Calculated properties

Within r²SCAN, an O atom (bonded to 2 In and 1 Zn; 2.24 Å from the defect) at interstitial H (charge -1; as a hydroxyl; nearest metals In at 2.5 Å, In at 2.7 Å, Zn at 2.7 Å, In at 2.7 Å and In at 2.9 Å) in amorphous InGaZnO4 of low density (5.53 g/cm³) (remark: such values missed their lab check; a learned potential made the glass; metals trap two of the electrons, and in HSE06 such forms are almost never as stable as charge +1; includes a lasting rearrangement of the glass) is found to have a ¹⁷O quadrupolar coupling constant C_Q of 4.75 MHz and an EFG asymmetry parameter η of 0.10.